Simulation summary

Crystal  System  Method  Remark  Indium-115 quadrupolar coupling C_Q [MHz]
a-InGaZnO4 model prepared by cooling at 3 K/ps  In atom (bonded to 5 O; to 6 O without the defect; 2.42 Å from the defect) at an O vacancy holding one H (charge +1; as H on metal; the missing O was bonded to 2 In and 1 Ga; nearest metals Ga at 1.8 Å, In at 2.0 Å, In at 2.4 Å, Zn at 3.2 Å and Zn at 3.3 Å)  LAK on r2SCAN geometries  such values missed their lab check, which had only other elements; a learned potential made the glass  352